According to r2SCAN+rVV10 on rescaled rev-vdW-DF2 geometries, Pd substituting for one Ir atom at a depth of 0.6 Å in Si-terminated IrSi(011) (axes b < a < c) (remark: the same calculation in rev-vdW-DF2 missed its lab check on pure metals) has a substitution energy (Pd taken from solid Pd, Ir returned to solid Ir) of -0.18 eV and a segregation energy (from the like site 3.5 Å deep, negative if this site is favored) of -0.14 eV.